Simulation summary

Crystal; Space group; Case; Method; Remark; Result
AsI3 (arsenic triiodide); R-3; at 1 GPa; r2SCAN+D3(BJ); doubtful; harmonic mean of the directional hole effective masses 0.901 m0
InGaO3; R3c; -; r2SCAN; -; effective mass of electrons 0.21 m0
AlBP2; P-3m1; at 2 GPa; PBE+D3(BJ); -; "length of lattice vector a 3.227 Å; cell length c 12.35 Å; mass density 2.973 g/cm3; ⟨dNN⟩ 2.095 Å; smallest first-neighbour distance of boron 1.920 Å; largest B–ligand distance in the first coordination shell 1.920 Å"
Al2TeSe; -; two-dimensional (2D) nanosheet; PBE0@PBE; -; calculated bandgap energy 3.01 eV
Sr2NbSnO6; I4/m; -; r2SCAN; doubtful: it includes the strain energy of another functional's geometry; formation energy -2.75 eV atom⁻¹
Ga6AlInP8; Pm; -0.8% uniaxial strain parallel to [010]; GFN1-xTB (tight binding); -; volume per atom 22.6 A^3/atom
Nb2Mo4Co7; R3m; -; PBE; doubtful: it includes the strain energy of another functional's geometry; formation energy -0.07 eV atom⁻¹
Ti3Nb3Al2C4; P3m1; ε_biax = +0.5% in the (0001) plane; PET-OMAD-S (machine-learned potential); -; "strain energy 0.650 meV per atom; mean in-plane stress σ∥ (positive = tensile) 1.630 GPa"
HfRu5N6; P-6m2; -; r2SCAN; -; "mass density 7.876 g/cm3; ⟨dNN⟩ 1.971 Å; length of lattice vector a 3.217 Å; cell length c 18.07 Å; mean distance d_avg of the 6 nearest atoms from the Ru site 2.452 Å"
Rh2NiCu; Cm; -1.5% uniaxial strain parallel to [100]; LDA; -; "N(E) within ~0.2 eV of EF 1.418 states/eV per atom; average Fermi velocity 2.040 10⁵ m/s; strain energy 1.590 meV per atom; uniaxial stress σ (positive in tension) -2.916 GPa"
TiWO5; Pm; +2% biaxial strain parallel to (001), zero out-of-plane strain; PBEsol; -; "harmonic mean of the directional hole effective masses 2.037 m0; strain energy 13.62 meV per atom; mean in-plane stress σ∥ (positive = tensile) 9.350 GPa"
TiAgAl2; P4/mmm; -; EAM (force field); doubtful: it relaxed to a cell whose proportions differ from the given one's by over 8%; "polycrystalline shear modulus in the Voigt-Reuss-Hill approximation 22.23 GPa; E_Hill 61.25 GPa; elastic stiffness coefficient c11 108.8 GPa; elastic stiffness coefficient c12 85.26 GPa; elastic stiffness coefficient c13 70.96 GPa; elastic stiffness coefficient c33 90.72 GPa"
RuCo2TiSi8; Pmmm; -; r2SCAN; -; formation energy -0.34 eV atom⁻¹
GaB5N3Sb3; P3m1; at 4.5 GPa; optB88-vdW; -; N(E) within ~0.4 eV of EF 0.222 states/eV per atom
TaW5N6; P3m1; -; PBE; -; N(E) within ~0.4 eV of EF 0.688 states/eV per atom
ZrMoSe4; P-6m2; on the lattice of ZrMoS4; LDA; -; N(E) within ~0.2 eV of EF 0.295 states/eV per atom